Compound  Symmetry  Case  Functional  Remark  Result
Cr₃ReSi₄  No. 146  -  DFT-PBE  -  DOS within ~0.2 eV of E_F 0.894 states/eV per atom; spin polarization P close to the Fermi level 14.91 %
ScInGa₂O₆  No. 146  -  r²SCAN0  -  theoretical band gap E_g 5.32 eV
elpasolite Cs2LiLaCl6  Fm-3m  at 2 GPa  DFT-PBE  -  static relative permittivity 9.3
WMoAl₁₀  No. 149  +2% (10-10) biaxial strain, out-of-plane dimension fixed  DFT-PBE  -  DOS within ~0.4 eV of E_F 0.205 states/eV per atom; strain energy 11.35 meV per atom; half-trace of the in-plane stress tensor (compression negative) 5.670 GPa
In2GaAlSe6  P-6m2  -  PBE+D3(BJ)-ATM  -  theoretical band gap E_g 0.00 eV
In5GaTe6  -  sheet  HSE06@PBE  -  theoretical band gap E_g 2.27 eV
YIn₄N₅  No. 71  -  r²SCAN+rVV10  doubtful: it includes the strain energy of another functional's geometry  formation enthalpy -0.44 eV/atom
Sc₄InN₅  No. 166  +1.6% equibiaxial strain in (0001)  PET-MAD-S 1.6+D3(BJ) (machine-learned potential)  -  V/N 11.7 Å³/atom
YGaO₃  No. 155  -  DFT-PBE  -  Voigt–Reuss–Hill shear modulus 58.53 GPa; aggregate Young's modulus Y (VRH) 156.4 GPa; C11 267.8 GPa; C12 136.4 GPa; C13 108.4 GPa
Ge₇Si  No. 156  under uniaxial strain of -2.25% in the [11-20] direction  PET-OMAD-S (machine-learned potential)  -  lowest zone-center optical phonon frequency (negative if imaginary) 48.78 cm-1
tantalum phosphide (TaP)  No. 187  -  PET-OMat-S (machine-learned potential)  -  lowest zone-center optical phonon frequency (negative if imaginary) 337.2 cm-1
WTiS₂Se₂  No. 156  -  rev-vdW-DF2  -  K_0 49 GPa
Sn₃Si₂GeO₁₂  No. 3  -  DFT-PBE  doubtful  harmonic mean of the directional hole effective masses 5.196 m₀
SnPbO₃  No. 38  -3.6% equibiaxial strain in (001)  AM05  -  electron band mass 0.26 m₀
TaVSe₅  No. 107  under 3 GPa pressure  DFT-PBE  -  V/N 34.9 Å³/atom
MnFe2Ge  Fm-3m  -  DFT (LDA)  -  DOS within ~0.2 eV of E_F 1.010 states/eV per atom; mean Fermi speed 1.366 10⁵ m/s; spin polarization P close to the Fermi level 94.53 %; highest spin moment of any atom 2.376 Bohr magnetons
MnPdPtNi  No. 47  under 8 GPa pressure  DFT-PBE  -  V/N 13.3 Å³/atom
NbTaB2  P4/mmm  on the lattice of NbTaC2  DFT-PBEsol  -  DOS within ~0.2 eV of E_F 0.193 states/eV per atom; mean Fermi speed 5.880 10⁵ m/s
Pb2MgMoO6  I4/m  -  HSE06@PBE  -  theoretical band gap E_g 3.03 eV
B₃NPAs  No. 156  -  PET-OMAD-S (machine-learned potential)  -  V/N 10.4 Å³/atom
Zn₂ScAl₃O₈  No. 166  +1.6% equibiaxial strain in (0001)  WC  -  V/N 10.3 Å³/atom
TiHfCN  No. 123  +1% equibiaxial strain in (001)  DFT (LDA)  -  V/N 10.7 Å³/atom
Pd₂GeSi  No. 26  +3% equibiaxial strain in (001)  DFT-PBEsol  -  a 3.624 angstrom; b 6.330 angstrom; lattice constant c 5.477 angstrom; crystallographic density D_x 8.287 g/cm^3; mean distance to the closest neighbouring atom 2.455 angstrom; shortest center-to-vertex distance in the Si coordination polyhedron 2.415 angstrom
InGaS₂  No. 186  -1.5% equibiaxial strain in (0001)  PET-MAD-S 1.6+D3(BJ) (machine-learned potential)  -  strain energy 4.081 meV per atom; half-trace of the in-plane stress tensor (compression negative) -1.904 GPa